First-principles data

GGA-PBEsol run on B2 GdCd finished: intrinsic resistivity at 300 K = 33 micro-ohm cm